Within MACE-MPA-0+D3(BJ) (machine-learned potential), a sheet of monoclinic GaTe (C2/m) (2 layers) is found to have a cleavage energy Ecl of 0.34 J m-2. A freestanding sheet of MoSeTe (P63mc, no. 186) (1-layer) was studied in DFT (LDA), where its cleavage energy Ecl equals 0.28 J m-2. A sheet of Mo2S3Se (C2/m) (2 layers) was studied in r2SCAN+D3(BJ), where its cleavage energy Ecl equals 0.46 J m-2. A sheet of PbBr2 (R-3m) (1 layer) was studied in rVV10, where its cleavage energy Ecl equals 0.23 J m-2. A freestanding sheet of BiSbN2F2 (C2/c, no. 15) (1-layer) was studied in PBE+D3(BJ), where its cleavage energy Ecl equals 0.48 J m-2. A freestanding sheet of TlF-II (1-layer) was studied in rev-vdW-DF2, where its cleavage energy Ecl equals 0.23 J m-2. A freestanding sheet of ScSbSe2Te (R3m, no. 160) (3-layer) was studied in PBE+D3(BJ), where its cleavage energy Ecl equals 0.80 J m-2. Within PBE+D3(BJ), a sheet of VAsO5 (P-1) (2 layers) is found to have a cleavage energy Ecl of 0.18 J m-2. Within r2SCAN+rVV10, a sheet of GeIn2Te4 (R3m) (2 layers) is found to have a cleavage energy Ecl of 0.32 J m-2. A freestanding sheet of ordered SnS1.75Se0.25 (Cm, no. 8) (1-layer) was studied in PBE+D3(BJ), where its cleavage energy Ecl equals 0.33 J m-2. Within PBE+D3(BJ), a freestanding sheet of BiSbSeTe2 (R3m, no. 160) (3-layer) is found to have a cleavage energy Ecl of 0.45 J m-2. A freestanding sheet of TiSnS2Se2 (Pm, no. 6) (2-layer) was studied in PBE+D3(BJ), where its cleavage energy Ecl equals 0.40 J m-2. A freestanding sheet of Hf3S4Se2 (C2/m, no. 12) (2-layer) was studied in PBE+D3(BJ), where its cleavage energy Ecl equals 0.42 J m-2. Within DFT (LDA), a sheet of SnPtS2Se2 (P2/m) (2 layers) is found to have a cleavage energy Ecl of 0.27 J m-2. Within PBE+D3(BJ), a freestanding sheet of SbVS4 (P2/m, no. 10) (1-layer) (remark: doubtful) is found to have a cleavage energy Ecl of 0.44 J m-2. A freestanding sheet of α-PtO2 (P63mc, no. 186) (5-layer) was studied in MACE-MPA-0+D3(BJ) (machine-learned potential), where its cleavage energy Ecl equals 0.78 J m-2. A sheet of Ni2Cl3Br (C2/m) (1 layer) was studied in rev-vdW-DF2, where its cleavage energy Ecl equals 0.23 J m-2. A freestanding sheet of PbO (Pmn21, no. 31) (2-layer) was studied in MACE-MPA-0+D3(BJ) (machine-learned potential) (remark: doubtful), where its cleavage energy Ecl equals 0.53 J m-2. A freestanding sheet of rhombohedral Sb2Se3 (R-3m, no. 166) (2-layer) was studied in PBE+D3(BJ), where its cleavage energy Ecl equals 0.42 J m-2. A freestanding sheet of β-InSe (P63/mmc, no. 194) (2-layer) was studied in rVV10, where its cleavage energy Ecl equals 0.32 J m-2. A freestanding sheet of CdTiCl6 (C2, no. 5) (1-layer) was studied in PBE+D3(BJ), where its cleavage energy Ecl equals 0.18 J m-2. A freestanding sheet of 3R-MoSSe (R3m, no. 160) (2-layer) was studied in PBE+D3(BJ), where its cleavage energy Ecl equals 0.61 J m-2. A freestanding sheet of VTaTe4 (P2/m, no. 10) (1-layer) was studied in PBE+D3(BJ), where its cleavage energy Ecl equals 0.61 J m-2. Within rVV10, a freestanding sheet of ordered InSe0.5S0.5 (R3m, no. 160) (4-layer) is found to have a cleavage energy Ecl of 0.34 J m-2.